Ge₂O₇Sr₃ (I4/mmm, tetragonal), +3% uniaxial deformation along [110]
functional: rigid-ion Morse (force field)
volume: 13 Å³ per atom

Hf₂OZr (Cc, monoclinic)
functional: HSE06
volume: 17 Å³ per atom

HfLaP₂ (R3̄m, rhombohedral)
functional: r²SCAN
remark: without LO-TO splitting
highest zone-center phonon frequency: 341 cm⁻¹

AgFe₂Ru₉ (P4/mmm, tetragonal)
functional: PET-OMat-S (machine-learned potential)
formation energy: 0.3 eV per atom

Cu₃NiRu (Imm2, orthorhombic), strained +3.38% in shear between [010] and [100]
functional: r²SCAN+rVV10
calculated band gap: 0.0 eV

CaLu₂O₄ (Fd3̄m, cubic)
functional: TPSS
mean electron effective mass: 0.38 electron masses

ClH (Pnma, orthorhombic)
functional: HSE06+D3
lattice constant a: 5.300 Å
lattice constant c: 5.119 Å
density: 1.460 g/cm³
mean distance to the nearest neighbour: 1.292 Å
shortest distance from Cl to its first shell of neighbours: 1.292 Å
longest distance from Cl to its first shell of neighbours: 1.292 Å
measured: ClH (β, Fm-3m): density 1.47 g/cm³ (107 K)

GeIn₂Te₄ (I4̄m2, tetragonal)
functional: r²SCAN
formation energy: -0.2 eV per atom